Calculated properties

Ga vacancy near the interface of amorphous Al2O3 on β-Ga2O3(-201), 2.3 Å into the β-Ga2O3 from interface 1
functional: r2SCAN meta-GGA
remark: one site in one model; one charge is only metastable; includes a wider rearrangement of the stack; the same calculation in HSE06 missed its lab check
ε(0/-1) above the β-Ga₂O₃ valence band maximum: -0.09 eV